Calculated properties

- NaLi3H8N4 [C2], under 4.5 GPa pressure: DFT (PBEsol) (remark: without LO-TO splitting) top zone-centre optical mode 3413 cm⁻¹